Calculated properties

DFT-r2SCAN predicts that Ti2GaN [P6_3/mmc] has a modulus of elasticity in shear of 121 GPa and an elastic modulus of 294 GPa.
DFT-r2SCAN gives ZnBeO2 [I-42d] a crystal density of 4.93 g/cm3, a decomposition energy ΔEd (compound minus competing phases) of 43 meV per atom and a crystal binding energy relative to isolated atoms of 5.00 eV atom⁻¹.
the study of adsorption in BEEF-vdW (on RPBE's structures) gives the Ti2CrB6(11-21) surface [P6/mmm] (slab: large) a Bayesian error estimate σ for the adsorption energy of chlorine (BEEF-vdW) of 0.15 eV, a Bayesian error estimate for the OH adsorption energy (BEEF-vdW) of 0.25 eV and a BEEF-vdW ensemble spread of the difference between the Cl* and OH* binding energies of 0.13 eV.
r2SCAN+rVV10 predicts that RbAlTe2 [I4/mcm] has a volume per atom of 33.7 Å3/atom.
DFT-r2SCAN gives Ti2TaAu2B4 [P-3m1] a volume per atom of 11.8 Å3/atom.
DFT-r2SCAN predicts that La5Ni2Si3 [P21/m] has an average surface energy of the equilibrium crystal shape of 0.88 J/m², a percentage of total facet area from the dominant form in the equilibrium morphology of 19 %, a Wulff shape flatness of 1.03, a crystal elongation from the Wulff construction of 1.26, an equilibrium crystal shape (ECS) sphericity Ψ of 0.94 and a nanoparticle formation energy (size 5 nm) of -0.484 eV atom⁻¹.
DFT-r2SCAN gives Cu3Ge [I4/mmm] a formation energy of 0.04 eV atom⁻¹.
r2SCAN+D4 gives LiZn2O2(OH) [Cmc2_1] a crystal density of 4.41 g/cm3 and a decomposition energy ΔEd (compound minus competing phases) of 70 meV per atom.
r2SCAN+rVV10, with faces that a learned potential relaxed and DFT didn't gives SnGe8As [R-3m] a 5 nm particle formation energy from slabs optimized with a machine learning potential rather than DFT of 0.145 eV atom⁻¹.
r2SCAN+rVV10 gives Cs2Be17NiHf18Te18 [C2] a formation energy of -0.67 eV atom⁻¹.
DFT-r2SCAN gives Ti8W3N12 [C2/m] a modulus of elasticity in shear of 185 GPa and an elastic modulus of 457 GPa.
DFT-r2SCAN gives V3AuC2 [P2/m] a volume per atom of 11.3 Å3/atom.
r2SCAN+rVV10 predicts that the NiGaF7(001) surface [P-1] (remark: a learned potential puts a cut that couldn't be used 0.12 J/m² lower) has an ionisation potential from a semi-local functional of 10.76 eV and an electron affinity Eea calculated with a semilocal XC functional of 9.94 eV.
DFT-r2SCAN gives NaTcO3 [Pnma] a volume per atom of 11.0 Å3/atom.
DFT-r2SCAN gives the Pb3Hf2O10(510) surface [Pbcn] a surface formation energy of 1.18 J/m².
DFT-r2SCAN gives the ThTaN3(101) surface [Pnma] a surface formation energy of 1.74 J/m².